NO on an otherwise clean Pt(111) surface, not dissociated, surface concentration 0.94E14 cm-2 / r2SCAN+rVV10 (remark: the program warned about an electronic state) / closest bonding distance of adsorbate N to surface Pt: 2.05 Å / largest change in N–O bond distance upon adsorption: 0.050 Å